Na$_4$CdP$_2$ (Pmn2$_1$) by r2SCAN+rVV10 -> magnetization M 0.00 μB per atom